Computed values

DFT (PBEsol) run on HfTeS, nanosheet (remark: doubtful: the cell and its end members may not have kept one structure) finished: energy of mixing from HfS2 and HfTe2 as such sheets = 11.45 meV/atom
DFT (PBEsol) run on ordered HfTe1.75S0.25, nanosheet (remark: doubtful: the cell and its end members may not have kept one structure) finished: energy of mixing from HfS2 and HfTe2 as such sheets = 1.118 meV/atom